Computed values

We ran DFT (r2SCAN) on Ni1 Ru2 Sc4 Zn1 (R-3m) and found that its nearest neighbours (Sc–Ni) is 2.72 Å, its nearest neighbours (Sc–Ru) is 2.74 Å and its nearest neighbours (Sc–Zn) is 2.80 Å.
We ran r2SCAN+rVV10 on Cs2 Np2 Se6 Sn1 (C2/m) and found that its nearest neighbours (Np–Se) is 2.84 Å, its nearest neighbours (Sn–Se) is 2.96 Å and its nearest neighbours (Cs–Se) is 3.60 Å.